Simulation summary

Task: estimate the r²SCAN result for the (100) facet of AgTaZr (P4/nmm) (film 6.8 angstroms in thickness).
Answer: mean distance to the nearest neighbour 2.819 Å, distance between the film's outermost nuclei 5.315 Å and shortest distance between two atoms 2.766 Å

Q: What does rev-vdW-DF2 give for Cd4Ba4P4Br3Cl (R3m)?
A: The density is 4.775 g/cm³, the mean distance to the nearest neighbour is 2.884 Å, the lattice constant a is 8.855 Å, the lattice constant c is 21.48 Å, the mean distance from Cl to its 3 nearest neighbours is 3.056 Å and the mean distance from Br to its 3 nearest neighbours is 3.216 Å.

Q: What does r²SCAN give for Sn3AsTe2 (C2/m)?
A: The density of states within about 0.2 eV of the Fermi level is 0.452 states/eV per atom.

Q: What does HSEsol give for Co2WTi3 (P4/mmm)?
A: The calculated band gap is 0.00 eV.